First-principles data

DFT-PBEsol predicts that an isolated Co atom adsorbed at the B-type ledge of Mg(0001) (triangular microfacet geometry) (remark: the same calculation in r2SCAN+rVV10 missed its lab check on metal adatoms; the adatom is metastable, as it's lower once it enters or rearranges the surface) has an adsorption energy at the step foot, relative to the free atom (negative = bound) of -3.870 eV. RPBE predicts that a single In adatom at a B step (with a triangular microfacet) of Pt(111) (remark: the same calculation in r2SCAN+rVV10 missed its lab check on metal adatoms; the program warned about an electronic state) has an adsorption energy at the step foot, relative to the free atom (negative = bound) of -3.596 eV. r2SCAN+rVV10 gives an isolated Ti atom adsorbed at the B-type ledge of Cu(111) (triangular microfacet geometry) (remark: this method missed its lab check on metal adatoms) an adsorption energy at the step foot, relative to the free atom (negative = bound) of -4.259 eV. r2SCAN+rVV10 predicts that the Zr monomer at an A step (square microfacet) on Rh(111) (remark: this method missed its lab check on metal adatoms; the slab's magnetism may be an artefact) has an adsorption energy at the step foot, relative to the free atom (negative = bound) of -8.588 eV. RPBE predicts that a single Co adatom at an A step (with a square microfacet) of Ag(111) (remark: the same calculation in r2SCAN+rVV10 missed its lab check on metal adatoms) has an adsorption energy at the step foot, relative to the free atom (negative = bound) of -2.445 eV. DFT-PBEsol predicts that a single Au adatom at a close-packed step of V(110) (remark: the same calculation in r2SCAN+rVV10 missed its lab check on metal adatoms) has an adsorption energy at the step foot, relative to the free atom (negative = bound) of -4.859 eV. RPBE gives an isolated Co adatom at a close-packed step edge of Ta(110) (remark: the same calculation in r2SCAN+rVV10 missed its lab check on metal adatoms; functionals disagree on its spin) an adsorption energy at the step foot, relative to the free atom (negative = bound) of -4.753 eV. RPBE gives an isolated Cr atom adsorbed at the B-type ledge of Pd(111) (triangular microfacet geometry) (remark: the same calculation in r2SCAN+rVV10 missed its lab check on metal adatoms; the adatom is metastable, as it's lower once it enters or rearranges the surface; the slab's magnetism may be an artefact) an adsorption energy at the step foot, relative to the free atom (negative = bound) of -3.313 eV. r2SCAN+rVV10 gives an isolated Ti adatom at a close-packed step edge of Au(100) (remark: this method missed its lab check on metal adatoms; the adatom is metastable, as it's lower once it enters or rearranges the surface) an adsorption energy at the step foot, relative to the free atom (negative = bound) of -4.703 eV. RPBE predicts that a single Nb adatom at an A step (with a square microfacet) of Os(0001) (remark: the same calculation in r2SCAN+rVV10 missed its lab check on metal adatoms) has an adsorption energy at the step foot, relative to the free atom (negative = bound) of -7.613 eV. DFT-PBEsol gives the Cu monomer at an A step (square microfacet) on Ti(0001) (remark: the same calculation in r2SCAN+rVV10 missed its lab check on metal adatoms) an adsorption energy at the step foot, relative to the free atom (negative = bound) of -4.359 eV. DFT-PBEsol predicts that a single Al adatom at an A step (with a square microfacet) of Hf(0001) (remark: the same calculation in r2SCAN+rVV10 missed its lab check on metal adatoms) has an adsorption energy at the step foot, relative to the free atom (negative = bound) of -4.438 eV. RPBE gives the Pt monomer at an A step (square microfacet) on Zr(0001) (remark: the same calculation in r2SCAN+rVV10 missed its lab check on metal adatoms; the slab's magnetism may be an artefact) an adsorption energy at the step foot, relative to the free atom (negative = bound) of -7.118 eV.